formula; symmetry; case; functional; remark; result
Ti2TaNbN4 (titanium tantalum niobium nitride); P2/m, No. 10; +3.6% [001]/[010] shear strain; DFT-PBE; -; "mean nearest-neighbour (NN) spacing 2.130 Å; smallest first-neighbour distance of titanium 2.103 Å; first-shell Ti bond distance (max.) 2.169 Å"
Hf3AlC (hafnium aluminum carbide); Pm-3m, No. 221; same cell size and shape as Ti3AlC; DFT-PBEsol; -; "mean nearest-neighbour (NN) spacing 2.243 Å; average nearest-neighbor distance at the 2-coordinate Hf site 2.071 Å"
Mo3Ru5; Pmm2; +3% biaxial strain in the (001) plane, other dimensions held; DFT (r2SCAN); -; "mean nearest-neighbour (NN) spacing 2.738 Å; smallest first-neighbour distance of molybdenum 2.726 Å; first-shell Mo bond distance (max.) 2.884 Å"
lutetium tantalate (LuTaO4); P-4m2, No. 115; -; DFT-PBE; doubtful; "mean nearest-neighbour (NN) spacing 2.062 Å; average nearest-neighbor distance at the 4-coordinate Lu site 2.121 Å"